Simulation summary

the third TS in the Si-Ge bond-breaking reaction between OH⁻(aq) and the SiGe model cluster Si(GeH3)(OH)2-GeH3 (3 further explicit waters, etchant at 1 mol/L, associative path; at this point: H transfer) was studied in ωB97M-V/SMD//B3LYP-D4, where its intrinsic atomic orbital charge on the central Si equals 1.58 e and its intrinsic atomic orbital charge on the leaving Ge equals -0.11 e. the INT2 structure on the aqueous-phase pathway for Si–Sn scission of SiH2(OH)-SnH3 (a molecular model of SiGeSn) by the OH⁻ anion (3 further explicit waters, etchant at 1 mol/L, associative path; at this point: with the bond broken and a new group on the center) was studied in ωB97M-V/SMD//B3LYP-D4, where its intrinsic atomic orbital charge on the central Si equals 1.39 e and its intrinsic atomic orbital charge on the leaving Sn equals -0.11 e. Within ωB97M-V/SMD//B3LYP-D4, the intermediate in the aqueous cleavage of the Si-Si bond of SiH2(OH)-Si(SiH3)(GeH3)2 (a cluster model of SiGe) by water (3 further explicit waters, in pure water, direct path with no adduct; at this point: with the bond broken and a new group on the center) is found to have an intrinsic atomic orbital charge on the central Si of 1.38 e and an intrinsic atomic orbital charge on the leaving Si of -0.40 e. Within ωB97M-V/SMD//B3LYP-D4, the second intermediate in the aqueous cleavage of the Si-Si bond of Si(SiH3)2(OH)-SiH3 (a cluster model of silicon) by F⁻ (2 further explicit waters, etchant at 1 mol/L, associative path; at this point: with the bond broken and a new group on the center) is found to have an intrinsic atomic orbital charge on the central Si of 1.10 e, an intrinsic atomic orbital charge on the leaving Si of -0.21 e and a Si-F Wiberg bond order (new bond) of 0.58.